Computed values

Pd7Se2 (001)/WSe2 (0001) interface; r²SCAN+rVV10; shortest distance across 2.43 Å; interface dipole 0.25 eV
Ca(111) on TaC(001) (rock salt structure); r²SCAN+rVV10; work of separation 1.78 J/m²; work of adhesion (at most twice the metal's surface energy) 1.12 J/m²; contact angle 0 degrees; spacing 2.44 Å
Na as an interstitial at the interface of SiO2 on Si0.75Ge0.25(001), 1.66×10¹⁴ per cm²; DFT-r2SCAN (remark: energies inside the insulator are largely the cost of charging the slab; a lone dopant may differ; an idealized interface; this method failed its lab check); energy relative to the main interface site (as an interstitial, in the interior of Si0.75Ge0.25) 2.16 eV; energy relative to the main interface site (as an interstitial, in the interface) 0.00 eV; energy relative to the main interface site (as an interstitial, in the interior of SiO2) 1.01 eV
LaFeO3 (100)/Cu3TaS4 (110) interface; r²SCAN+rVV10; work of separation 1.22 J/m²; shortest distance across 1.94 Å; interface dipole -0.27 eV
interface between Sc5Si3 and ZnO (0001); DFT-r2SCAN; interface energy -4.31 J/m²
Rh2Ge on SiGe(001); r²SCAN with HSE06 band edges; electron barrier 0.94 eV; hole barrier 0.09 eV
InGaO3 (10-10)/SrGd2O4 (100) heterojunction; r²SCAN+rVV10 with HSE06 band edges (remark: 4f levels left out); valence offset (film less substrate) -0.59 eV; conduction offset (film less substrate) -2.38 eV
interface between Sc2Pt and ZnS (001); DFT-r2SCAN; interface energy -0.84 J/m²